dried amorphous SiO2, with strained, exposed Si and 1.4 free OH per nm², surface Si atom (bonded to 3 O, and to O of the adsorbate; 1.5 Å below the adsorbate-free surface's top heavy atom) beside reacted tBuCOOH (split into C5H9O2 (on Si) and H (on O)), coverage 0.69 per nm² / PBEsol ΔSCF on r2SCAN+rVV10 geometries (remark: its lab check passed, but had no case like this; one small patch, and a learned potential made the glass; the surface is metastable, as it has a lower form; other products may be lower) / Si 2p3/2 core-level binding energy (CLBE, from the surface's pre-adsorption vacuum level, aligned to one measured peak) 108.86 eV / ΔEB(Si 2p3/2) relative to the substrate line 0.29 eV
Si(100)-(2×1) with the dangling bond of every dimer atom saturated by one Br, surface Si atom (bonded to 4 Si; 3.3 Å below the surface's top heavy atom; one of 8 alike) / HSE06 ΔSCF on r2SCAN+rVV10 geometries (remark: its lab check passed, but had no case like this) / silicon 2p3/2 ionisation energy referred to the vacuum level and calibrated against one measured line 104.75 eV / ΔEB(Si 2p3/2) relative to the substrate line -0.07 eV